Crystal; Symmetry; Functional; Result
LaCo2SbAs; Fmm2, no. 42; PBEsol; "density of states within about 0.4 eV of the Fermi level 0.675 states/eV per atom; spin polarisation near the Fermi level -15.54 %; highest zone-centre vibration of the computed cell 276.1 cm⁻¹; largest spin moment on one atom 0.799 μB; energy of mixing from LaCo2As2 and LaCo2Sb2 in the I4/mmm structure 7.526 meV/atom"
CoCu5Al6; C2/m; PBEsol; "density of states within about 0.4 eV of the Fermi level 0.240 states/eV per atom; highest zone-centre vibration of the computed cell 343.9 cm⁻¹"